Computed values

Within PBEsol+U, the (110) surface of MgZn2Te3 (C2221) (5.9 Å film) (remark: doubtful: it includes the strain energy of another functional's geometry) is found to have a surface formation energy of 0.3 J/m².